Calculated properties

palmierite-type Ba₃V₂O₈ | r2SCAN+rVV10 | net moment: 0.0 μB per atom
Mg₂Pd₂Si (Immm, orthorhombic) | r2SCAN | mean energy of a set of vacancies: 1.26 eV
MgNb3Ru4 (Im-3m) | r2SCAN | shear modulus: 100 GPa | Young's modulus: 262 GPa
BaScO₃ (Pm3̄m, cubic) | a learned potential, on slabs that it relaxed and DFT didn't | mean surface energy of the equilibrium shape, from slabs that a learned potential relaxed and DFT didn't: 0.394 J/m² | share of the equilibrium shape on its main form of face, from slabs that a learned potential relaxed and DFT didn't: 100 % | flatness of the equilibrium shape, from slabs that a learned potential relaxed and DFT didn't: 1 | elongation of the equilibrium shape, from slabs that a learned potential relaxed and DFT didn't: 1 | sphericity of the equilibrium shape, from slabs that a learned potential relaxed and DFT didn't: 0.90